Calculated properties

Compound & Symmetry & Functional & Hole eff. mass (directional harmonic avg.) [mₑ] & G$_{H}$ [GPa] & Hill-averaged Young's modulus [GPa] & Elastic stiffness constant C$_{11}$ [GPa] & Elastic stiffness constant C$_{12}$ [GPa] \\
\hline
Sc$_{2}$SbAsO$_{6}$ & R3m, no. 160 & DFT-PBEsol & 1.771 & 32.06 & 85.80 & 179.5 & 101.4 \\